According to PET-OMat-S (machine-learned potential), ordered ZnS0.75Se0.25 (Pm) has a volume of 21.0 Å³/atom.